| compound | symmetry | case | theory | formation energy [eV/atom] |
|---|---|---|---|---|
| La7B | P-31m, no. 162 | - | r2SCAN | -0.08 |
| Sc2TiPt3 | Immm, no. 71 | - | r2SCAN | -1.23 |
| CsRb5Te3 | Pnma, no. 62 | - | HSEsol | -1.09 |
| RuAu3P3 | P-31m, no. 162 | - | r2SCAN+rVV10 | -0.09 |
| CsCe(BO3)(CO3) | Cc, no. 9 | - | r2SCAN+rVV10 | -2.53 |
| Rh2WO7 | P21/c, no. 14 | - | r2SCAN+rVV10 | -1.46 |
| KCeCl3 | Pnma | - | r2SCAN+U | -2.28 |
| Ge2BN3Cl2 | P321, no. 150 | no spin | r2SCAN+rVV10 | -0.78 |
| IrO2(NO2)(NO3) | P312, no. 149 | - | r2SCAN+rVV10 | -0.30 |
| Pt3Cr3Te4 | Cmmm, no. 65 | - | r2SCAN | 0.09 |
| Mg3ScAlN4 | C2/c, no. 15 | - | r2SCAN | -1.34 |
| CuInO | Cc, no. 9 | - | r2SCAN | -0.96 |
| ScIr6SnB | F-43m, no. 216 | - | r2SCAN | -0.48 |
| MnScThO5 | Pc, no. 7 | - | r2SCAN+U | -3.41 |
| Ga2AlB3 | P-1, no. 2 | no spin | r2SCAN | 0.05 |
| GaZrO4 | P21/c, no. 14 | - | r2SCAN | -2.62 |